First-principles data

SiH2I on Si-terminated NbSi2(10-12) with 9.1 Cl atoms per nm² preadsorbed, simulation cell of 1.53 nm² in the surface plane / rev-vdW-DF2 (remark: the surface itself rearranges; the layer rearranges into a higher form than its reference, and a lower one may exist; the layer has a lower arrangement that the search missed; the search may have missed a lower arrangement of the layer; may include a further rebuilding of the surface) / shortest bond from adsorbate Si to surface Si: 2.41 angstrom / d_max(Si-H) within the adsorbate: 1.49 angstrom / length of the Si–I bond in the adsorbed state: 2.48 angstrom
SiH2I adsorbed on Si-terminated Mo3Si(110) precovered with 17.0 O per nm², 1.35 nm² cell / rev-vdW-DF2 (remark: the surface itself rearranges; the layer rearranges into a lower form than its reference; the layer has a lower arrangement that the search missed; the search may have missed a lower arrangement of the layer; may include a further rebuilding of the surface) / shortest bond from adsorbate Si to surface Si: 2.33 angstrom / length of the Si–H bond in the adsorbed state: 1.49 angstrom / length of the Si–I bond in the adsorbed state: 2.45 angstrom